First-principles data

Formula, Space group, System, Method, Remark, Result
TiPdSi, P63mc, -, MACE-MPA-0 (machine-learned potential), doubtful: it relaxed to a cell whose proportions differ from the given one's by over 8%, shear modulus (Hill average) 49.36 GPa; Young's modulus (Hill average) 130.0 GPa; energy relative to the Pnma structure 101.7 meV/atom; Poisson's ratio (Hill average) 0.317; longitudinal speed of sound in a polycrystal 5.215 km/s; transverse speed of sound in a polycrystal 2.702 km/s
AuSn4InSb4, P2, -, HSE06, -, density of states within about 0.2 eV of the Fermi level 0.426 states/eV per atom
TaNiGe, Imm2, -, PBEsol, -, energy of formation -0.44 eV per atom
C14H16N2S6, P-1, at 4 GPa, HSE06+D3(BJ), -, calculated band gap 1.50 eV